Computed values

Fe₆CoNi₃ (Amm2, orthorhombic) by DFT-LDA (remark: doubtful: it includes the strain energy of another functional's geometry) => energy of mixing from Fe3Co2 and Fe3Ni2 in the Fmmm structure 3.618 meV/atom